First-principles data

HSE06+D3 predicts that C8H12O4 in P-1 (remark: doubtful) has a hole mass (harmonic mean over directions) of 2.341 m_e. r2SCAN+D3(BJ) predicts that bismuth selenide (BiSe2) in P-1 (under 1 GPa pressure) has a hole mass (harmonic mean over directions) of 0.501 m_e. SCAN predicts that ZnInAsSe in R3m has a hole mass (harmonic mean over directions) of 0.106 m_e. WC gives CsKCa2Sb2 in P4mm (remark: doubtful) a hole mass (harmonic mean over directions) of 0.981 m_e. HSE06 predicts that K2ZrTiO6 in Cm (+0.8% uniaxial strain along [100]) (remark: doubtful) has a hole mass (harmonic mean over directions) of 4.745 m_e. LAK predicts that LaTiNO2 in Pmma has a hole mass (harmonic mean over directions) of 0.543 m_e. MGGAC gives HgInTeI in P3m1 (biaxially strained by +1.6% in the (0001) plane) a hole mass (harmonic mean over directions) of 0.397 m_e. PBEsol gives indium gallium phosphide (In5GaP6) in P3m1 a hole mass (harmonic mean over directions) of 0.149 m_e. MGGAC predicts that CS2 in P42/mnm (under 1.5 GPa pressure) (remark: doubtful) has a hole mass (harmonic mean over directions) of 0.845 m_e. HSE06+D3 gives C16H11N3 in P-1 (remark: doubtful) a hole mass (harmonic mean over directions) of 2.781 m_e. mBJ gives β-SnS in Cmcm (biaxially strained by +1% in the (010) plane) a hole mass (harmonic mean over directions) of 0.174 m_e. Experiment gives unstrained SnS (orthorhombic, Pnma) a hole mass of 0.95 m_e (density-of-states). revTPSS gives Li2SiWO6 in R-3 (R-3 ordering, 100% unlike pairs) a hole mass (harmonic mean over directions) of 2.541 m_e. r2SCAN+D3(BJ) predicts that H8TiP2F6 in P-3m1 (remark: doubtful) has a hole mass (harmonic mean over directions) of 8.932 m_e. r2SCAN predicts that tin sulfide (SnS2) in R-3m has a hole mass (harmonic mean over directions) of 1.314 m_e. r2SCAN predicts that CsB3S5 in P1 (-1.5% uniaxial strain along [100]) (remark: doubtful) has a hole mass (harmonic mean over directions) of 2.156 m_e. r2SCAN predicts that barium calcium tin arsenide (BaCaSnAs2) in Cmc21 has a hole mass (harmonic mean over directions) of 0.320 m_e.